- rocksalt ScSb, under 3 GPa pressure: DFT (PBEsol) resistivity at 300 K 13.7 μΩ cm
- Hf3ZrN4 (P4/mmm): PET-OMAD-S (machine-learned potential) elastic constant C44 112.1 GPa, Poisson's ratio (Hill average) 0.257, longitudinal speed of sound in a polycrystal 6.128 km/s, transverse speed of sound in a polycrystal 3.505 km/s, elastic Debye temperature 514.1 K
- Cl3 Cu4 I1 (P4̄3m): PET-OMAD-S (machine-learned potential) volume 20.3 Å³/atom
- xenotime-type LuPO₄: DFT (PBE) computed band gap 5.75 eV [lab value: band gap 8.27 eV (approximate value)]